DFT results

Task: estimate the PBEsol result for a vanadium dopant on a Mo site in MoCo2Ni (#119) (1 in 9).
Answer: average DOS within approximately ±0.4 eV of the Fermi level 1.102 states/eV per atom, spin polarisation of the electronic states near the Fermi level -28.41 %, net spin magnetic moment per cell 11.96 Bohr magnetons and largest atomic spin magnetic moment 0.852 Bohr magnetons

Task: estimate the r²SCAN+SOC result for a vanadium dopant on a Si site (10-fold site) in Nb5Si3 (#69) (1 in 12).
Answer: average DOS within approximately ±0.4 eV of the Fermi level 0.445 states/eV per atom

Q: What does OFR2 give for As substituting for Sn (site 2 of 8) in Sn8Ge3Si5 (Pm) (1 in 16)?
A: The average DOS within approximately ±0.4 eV of the Fermi level is 0.170 states/eV per atom.

Q: What does r2SCAN give for an As dopant on a Sn site (site 1 of 2) in La12InSn3 (#123) (1 in 6)?
A: The average DOS within approximately ±0.4 eV of the Fermi level is 1.150 states/eV per atom.